Computed values

DFT (LDA) predicts that a (100) slab of UNi2P2 (I4/mmm, no. 139) (7.4 Å thin film) has a surface energy σ of 2.28 J/m².
PET-OMAD-S (machine-learned potential) gives the (10-10) surface of Pb4Cd2Se5Te (P-3m1) (3.7 Å film) a surface energy σ of 0.41 J/m².
DFT-PBEsol predicts that a (010) slab of Cs2SrSn2Se4 (C2/m, no. 12) (8.5 Å thin film) (remark: doubtful: the cells may differ in a second way, such as a distortion that only some of them made, so their differences needn't come from the stated change) has a surface energy σ of 0.32 J/m².
DFT-PBEsol predicts that the (11-20) surface of SrNiCu2 (R-3m) (6.2 Å film) has a surface energy σ of 1.27 J/m².
DFT-r2SCAN predicts that a (100) slab of SrPd2Au4 (I4/mmm, no. 139) (7.0 Å thin film) has a surface energy σ of 1.03 J/m².
DFT-r2SCAN gives a (001) slab of CuMnBiSe3 (P21/m, no. 11) (16.5 Å thin film) (remark: not the ground state) a surface energy σ of 0.46 J/m².
MACE-MPA-0 (machine-learned potential) predicts that a (100) slab of Co2NiCu (I-4m2, no. 119) (5.3 Å thin film) has a surface energy σ of 2.15 J/m².
AM05 predicts that a (001) slab of Ta2RuPt (C2/m, no. 12) (9.7 Å thin film) (remark: doubtful: it includes the strain energy of another functional's geometry) has a surface energy σ of 2.65 J/m².
DFT (LDA) gives a (010) slab of CdSnO3 (P21/m, no. 11) (6.5 Å thin film) (remark: doubtful: it includes the strain energy of another functional's geometry) a surface energy σ of 1.34 J/m².
vdW-DF gives a (0001) slab of Ti2Pd2Sn (R-3m, no. 166) (14.2 Å thin film) (remark: doubtful: it includes the strain energy of another functional's geometry) a surface energy σ of 1.59 J/m².
r2SCAN+SOC gives the (11-20) surface of CaYPt4Sn2 (P-6m2) (4.5 Å film) (remark: doubtful: it includes the strain energy of another functional's geometry) a surface energy σ of 1.14 J/m².
DFT (LDA) gives a (101) slab of Ag2HgBr4 (I-42m, no. 121) (16.1 Å thin film) (remark: doubtful: it includes the strain energy of another functional's geometry) a surface energy σ of 0.15 J/m².
DFT-r2SCAN predicts that a (100) slab of Gd2CuO4 (I4/mmm, no. 139) (7.7 Å thin film) (remark: doubtful: it includes the strain energy of another functional's geometry) has a surface energy σ of 1.30 J/m².
DFT-HSE06 predicts that a (100) slab of IrCu (C2/m, no. 12) (4.3 Å thin film) (remark: doubtful: it includes the strain energy of another functional's geometry) has a surface energy σ of 1.82 J/m².
DFT-PBEsol predicts that a (100) slab of NbVB (I4/mmm, no. 139) (8.2 Å thin film) has a surface energy σ of 3.51 J/m².
WC predicts that the (0001) surface of Ti3Mo2 (R-3m) (13.7 Å film) (remark: doubtful: it includes the strain energy of another functional's geometry) has a surface energy σ of 2.58 J/m².